Computed values

reaction TiCl2* + H* → TiCl* + HCl* on Si/Ti-terminated C54-TiSi2(131) (axes a < b < c) | harmonic transition-state theory on RPBE//rev-vdW-DF2 (remark: freeing the products takes more than this barrier; the saddle is mainly another motion than the bond's breaking; a reactant or product has no intact minimum) | log10 of the forward rate constant in s⁻¹ (200 °C, per site at unit coverages) -16.2 | log10 of the forward rate constant in s⁻¹ (300 °C, per site at unit coverages) -10.9 | log10 of the forward rate constant in s⁻¹ (400 °C, per site at unit coverages) -7.1
CH3NCH2CHN(CH3)CH3 adsorbed on Ni/Si-terminated NiSi(111) | optB88-vdW//rev-vdW-DF2 (remark: the same calculation in rev-vdW-DF2 missed its lab check) | formation energy (against CH4(g), NH3(g) and H2(g)) 3.08 eV
interstitial H near the interface of HfO2 on In-terminated InP(001), 1.5 Å into the InP from interface 2, the lower cation-terminated (001) face of InP against HfO2, bonded to 1 P at charge +1, bonded to 1 P at charge -1 | DFT-HSE06 (remark: one site in one model; one charge is only metastable; this method missed its lab check) | transition level above valence band of InP (+1/-1) 1.70 eV | transition level below conduction band of InP (+1/-1) -0.38 eV | transition level above valence band of amorphous HfO2 (+1/-1) 3.24 eV | transition level below conduction band of amorphous HfO2 (+1/-1) 2.32 eV
monoclinic (P21/c) ZrO2 with La on 3.12% of the cation sites, Gd on 3.12% of the cation sites and compensating vacancies on 1.56% of the O sites, stress-free, one quasi-random Zr30LaGdO63 cell | DFT (LDA) (remark: not checked against measurements) | energy relative to the polar Pca21 phase -19.2 meV per formula unit
charge-compensated Al/Ce co-doped polar orthorhombic HfO2 (Pca2_1) with Al on 12.5% and Ce on 6.25% of cation sites and vacancies on 3.12% of O sites, zero stress, single Hf26Al4Ce2O62 SQS, single domain, axis 1 ∥ long axis, axis 3 ∥ P (fluorite reference) | DFT-PBEsol (remark: not checked against measurements) | piezoelectric constant e33 -2.34 C/m² | piezoelectric constant e31 -1.33 C/m² | piezoelectric constant e32 -1.66 C/m² | piezoelectric constant e15 -0.04 C/m² | piezoelectric constant e24 0.69 C/m²
LaF3(0001), reaction La* + 3 F* + 3 C2H6(g) → La vacancy + La(C2H5)3(g) + 3 HF(g) at a top La atom (originally bonded to 9 F), 1.33 nm² cell | HSE06-D3(BJ)//r²SCAN+rVV10 (remark: r2SCAN+rVV10 missed its lab check on which materials etch) | overall reaction energy per atom removed 13.91 eV
perovskite SrHfO3 with 1 Mg_Hf and 2 Nb_Hf substitutions in 8 formula units, energetically most favorable arrangement found, stress-free cell (P-1) | r²SCAN+rVV10 (remark: not checked against measurements) | calculated band gap 3.5 eV
elementary step *CH + *O → *C + *OH over Co(0001) | r²SCAN+rVV10//rev-vdW-DF2 (remark: the same calculation in rev-vdW-DF2 missed its lab check) | activation barrier from the separately adsorbed reactants 1.61 eV